First-principles data

PET-MAD-S 1.6+D3(BJ) (machine-learned potential) run on ordered GaSe0.75S0.25 in Cm, #8 finished: mixing energy relative to GaSe and GaS in the P-6m2 structure = 6.314 meV atom⁻¹